Computed values

aqueous cleavage of the Si-Br bond of Si(SiH3)3-Br (a cluster model of silicon after a halogen's etch) by water (helped by F⁻), 1 M etchant, 3 more waters treated explicitly, associative channel by PBE0-D3(BJ)/SMD//B3LYP-D4 (remark: this method missed its lab check; rough, as its top isn't a saddle) -> Gibbs energy of activation at 25 °C taken as the largest increase from the reactants or any preceding minimum 32.9 kJ mol⁻¹, lg(k/s⁻¹) per bond from Eyring theory at 25 °C and c(etchant) = 1 mol/L 7.0
reaction of the OH⁻ anion with SiF<sub>3</sub>–OSi(OH)<sub>3</sub> (model compound for SiO<sub>2</sub>) that cleaves the Si–O linkage in water, 1 M etchant, 3 more waters treated explicitly, associative channel by LC-ωPBE-D3(BJ)/SMD//B3LYP-D4 (remark: this method missed its lab check) -> Gibbs energy of activation at 25 °C taken as the largest increase from the reactants or any preceding minimum 64.9 kJ mol⁻¹, lg(k/s⁻¹) per bond from Eyring theory at 25 °C and c(etchant) = 1 mol/L 1.4
the aqueous oxidation of the Si-Ge bond of Si(OSiH3)(GeH3)2-GeH3 (a cluster model of SiGe under its native oxide) by peracetic acid, 3 further explicit waters, etchant at 1 mol/L, an alternative to the lowest path found, multistep oxidation by ωB97M-V/C-PCM//B3LYP-D4 (remark: this method missed its lab check; ωB97M-V's barriers for Ge and SiGe are far above those from measured etch rates) -> Gibbs energy of activation at 25 °C taken as the largest increase from the reactants or any preceding minimum 119.8 kJ mol⁻¹
the aqueous cleavage of the B-O bond of [B(OH)F2-OSiH3]⁻ (a cluster model of borosilicate glass) by acid hydrolysis with H3O⁺, 3 further explicit waters, etchant at 1 mol/L, dissociative path by LC-ωPBE-D3(BJ)/SMD//B3LYP-D4 (remark: this method missed its lab check; rough, as its top isn't a saddle) -> Gibbs energy of activation at 25 °C taken as the largest increase from the reactants or any preceding minimum 64.5 kJ mol⁻¹, lg(k/s⁻¹) per bond from Eyring theory at 25 °C and c(etchant) = 1 mol/L 1.5
F⁻ attack on a Si(OSiH<sub>3</sub>)<sub>2</sub>(OCH<sub>3</sub>)-OSiH<sub>3</sub> cluster representing SiO<sub>2</sub> with Si–O bond rupture in aqueous medium, 1 M etchant, 3 more waters treated explicitly, associative channel by PBE0-D3(BJ)/SMD//B3LYP-D4 (remark: this method missed its lab check) -> Gibbs energy of activation at 25 °C taken as the largest increase from the reactants or any preceding minimum 88.2 kJ mol⁻¹, lg(k/s⁻¹) per bond from Eyring theory at 25 °C and c(etchant) = 1 mol/L -2.7
aqueous cleavage of the Si-O bond of Si(OH)2-O in the ring Si(OH)2O(SiH2O) (a cluster model of strained SiO2) by acid hydrolysis with H3O⁺, 3 additional explicit waters, etchant concentration 1 mol/L, associative mechanism, alternative to the lowest-energy path located by PBE0-D3(BJ)/SMD//B3LYP-D4 (remark: this method missed its lab check; probably too high, as the hydronium must stay beside the bond) -> Gibbs energy of activation at 25 °C taken as the largest increase from the reactants or any preceding minimum 48.0 kJ mol⁻¹
aqueous Si(OH)<sub>3</sub>-OSi(OSiH<sub>3</sub>)<sub>3</sub> + HF reaction (Si–O cleavage, SiO<sub>2</sub> cluster model), 1 M etchant, 3 more waters treated explicitly, associative channel by ωB97M-V/C-PCM//B3LYP-D4 (remark: this method missed its lab check) -> Gibbs energy of activation at 25 °C taken as the largest increase from the reactants or any preceding minimum 66.2 kJ mol⁻¹, lg(k/s⁻¹) per bond from Eyring theory at 25 °C and c(etchant) = 1 mol/L 1.2
Sc-O bond breaking by HF(aq) plus H<sub>3</sub>O⁺(aq) in Sc<sub>2</sub>O<sub>3</sub> modeled as a Sc(OH)<sub>2</sub>(H<sub>2</sub>O)-OSc(OH)<sub>2</sub>(H<sub>2</sub>O) cluster, 3 additional explicit water molecules, 1 M pre-associated etchant, alternative to the lowest pathway found, incoming group binds to the metal first by r2SCAN-D4/SMD//B3LYP-D4 (remark: this method missed its lab check; the metal has fewer neighbors than in many solids, so may react far more easily than its film; the metal may hold too few waters; ωB97M-V's barriers on metals are below measured ones; forms with a further bridge, which can be much lower, were left out) -> Gibbs energy of activation at 25 °C taken as the largest increase from the reactants or any preceding minimum 54.6 kJ mol⁻¹